Simulation summary

| crystal | space group | functional | result |
|---|---|---|---|
| double perovskite LiPr2OsO6 | - | DFT-r2SCAN | rms displacement of Li along the a axis at 298 K 0.123 Å; RMS atomic displacement (Li, b axis, 298 K) 0.132 Å; rms displacement of Li along c at 298 K 0.110 Å; rms displacement of Pr along the a axis at 298 K 0.077 Å; RMS atomic displacement (Pr, b axis, 298 K) 0.075 Å; rms displacement of Pr along c at 298 K 0.072 Å |
| La5Ge2C2 | Pbam | DFT-r2SCAN | rms displacement of C along the a axis at 298 K 0.138 Å; RMS atomic displacement (C, b axis, 298 K) 0.099 Å; rms displacement of C along c at 298 K 0.091 Å |